Compound	Case	Functional	Remark	Result
C2H6 adsorbed on bare Si0.5Ge0.5(100), with buckled dimers (p(2×2))	coverage 0.82 per nm², intact	r2SCAN+rVV10	one random arrangement of the alloy	shortest adsorbate-surface H(ads)···Si(surf) contact (non-bonded) 2.56 Å; largest change in C–H bond distance upon adsorption 0.009 Å; largest change in C-C bond length on adsorption -0.002 Å
atomic H adsorbed on α-quartz SiO2(10-10) with 7.6 vicinal silanols per nm²	coverage of 0.76 × 10¹⁴ cm⁻²	r2SCAN+rVV10	-	shortest adsorbate-surface H(ads)···Si(surf) contact (non-bonded) 3.14 Å
W(NtBu)2(NMe2)2 adsorbed on Si(110), with one H on each top Si atom	associative (non-dissociative) adsorption at 0.60 nm⁻²	r2SCAN+rVV10	-	shortest adsorbate-surface H(ads)···Si(surf) contact (non-bonded) 3.07 Å